First-principles data

| Crystal | Space group | Theory | Total magnetic moment per atom [μB per atom] |
|---|---|---|---|
| Sr₂MnZnO₂SeS | P3m1, no. 156 | vdW-DF-cx | 0.62 |